Simulation summary

| compound | symmetry | case | method | remark | result |
|---|---|---|---|---|---|
| CsCO3 | R-3c, no. 167 | - | PBEsol | without LO-TO splitting | ω_max(Γ) 1428 cm^-1 |
| In3Al2P5 | C2 | - | MACE-MPA-0+D3(BJ) (machine-learned potential) | - | E_f -0.34 eV/atom |
| tantalum niobium carbide (TaNbC2) | R3m, no. 160 | (11-20) facet, slab thickness = 9.3 Å | r2SCAN | - | mean nearest-neighbour distance 2.118 Å; slab thickness d between the centres of the outermost atoms 7.806 Å; minimum interatomic distance 2.049 Å |
| Pd2Au5AgHg intermetallic | Cm, no. 8 | - | r2SCAN | - | atomic volume 17.3 Å^3/atom |
| chalcopyrite magnesium silicon diphosphide | - | point defect Re_Mg, dopant: Re, 25% | TASK | doubtful | net μ_spin per cell 1 Bohr magnetons; largest atomic spin magnetic moment 0.536 Bohr magnetons |
| Ti2CoGa intermetallic | P4/mmm, no. 123 | (110) facet, slab thickness = 7.8 Å | LDA | - | work function φ 4.37 eV |
| CaMg5Y4 intermetallic | P4/mmm, no. 123 | - | r2SCAN+D3(BJ) | - | density of states within about 0.4 eV of the Fermi energy 0.920 states/eV per atom |
| ZrNi6Pt2 intermetallic | Immm, no. 71 | - | SevenNet-0 (machine-learned potential) | - | G_Hill 50.70 GPa; Young's modulus E in the Hill approximation 139.7 GPa; maximum phonon frequency at Γ (simulation cell) 229.6 cm^-1; ZrPt8–ZrNi8 mixing energy (I4/mmm endmembers as reference) -38.36 meV per atom; ν (Hill average) 0.378; longitudinal wave velocity of the polycrystalline aggregate 4.658 km s⁻¹ |
| SrPb3Ge2Se8 | C2 | - | r2SCAN | - | Sr2GeSe4–Pb2GeSe4 mixing energy (Ama2 endmembers as reference) -6.354 meV per atom |
| Pt2CuAl intermetallic | P4/mmm, no. 123 | point defect Sn_Cu, sublattice concentration 1/8 | PBEsol | - | substitution energy 0.56 eV |
| LaYAsSb | R3m, no. 160 | (11-20) facet, slab thickness = 4.3 Å | HSE06 | - | conduction band minimum below the vacuum level 3.08 eV |
| niobium tantalum vanadium nitride (Nb3TaVN5) | Cm, no. 8 | - | MACE-MPA-0 (machine-learned potential) | - | isotropic aggregate V_S 4.040 km s⁻¹; Debye temperature Θ_D from the average sound velocity 613.5 K |
| calcium lanthanum silicide (CaLaSi2) | Cmcm, no. 63 | (001) facet, slab thickness = 16.4 Å | HSE06 | - | density of states within about 0.2 eV of the Fermi energy 0.383 states/eV per atom |
| Mg2Au4AgAl intermetallic | R-3m, no. 166 | - | SG4 | doubtful: it includes the strain energy of another functional's geometry | E_f -0.43 eV/atom |
| cesium scandium sulfide (CsScS2) | P6_3/mmc, no. 194 | (11-20) facet, slab thickness = 9.6 Å | r2SCAN+rVV10 | - | theoretical E_g (direct) 1.995 eV |
| potassium chromium oxide (KCr3O8) | P-1, no. 2 | neutral point defect V_Cr (6-fold site), simulation box of 36 atoms | PBEsol+DMFT | - | highest long-lived on-site d-electron moment in the paramagnetic (PM) phase 1.474 Bohr magnetons; max. instantaneous d moment 2.071 Bohr magnetons |
| Sr3Ag2 | R-3 | Ba substituting for Sr (14-fold site), 5.56% Ba | HISS | - | density of states within about 0.4 eV of the Fermi energy 0.642 states/eV per atom |
| aluminum indium antimonide (AlIn5Sb6) | P31m, no. 157 | - | HSE06 | - | atomic volume 34.0 Å^3/atom |
| SnFBr | P2_1/m, no. 11 | two-dimensional crystal, 2 monolayers | HSEsol | doubtful: the cells may differ in a second way, such as a distortion that only some of them made, so their differences needn't come from the stated change | ionization potential (IP) 6.11 eV |
| In5P3As2 | C2/m, no. 12 | point defect Se_P (site 2 of 2), sublattice concentration 1/9 | r2SCAN-L | doubtful: it includes the strain energy of another functional's geometry | substitution energy -1.29 eV |
| rubidium hexafluorohafnate(IV) | P-3m1, no. 164 | (11-20) facet, slab thickness = 12.2 Å | PBEsol | - | conduction band minimum below the vacuum level 1.81 eV |
| hafnium molybdenum platinum silicide (Hf2MoPtSi2) | Pmc2_1, no. 26 | - | rev-vdW-DF2 | - | density of states within about 0.4 eV of the Fermi energy 0.676 states/eV per atom |
| Cd8O2Se5S | P1, no. 1 | - | HSE06 | - | theoretical energy band gap 1.29 eV |
| GeSi8C | R3m, no. 160 | point defect P_Si (site 1 of 8), sublattice concentration 1/32 | TPSS | doubtful: it includes the strain energy of another functional's geometry | substitution energy -0.58 eV |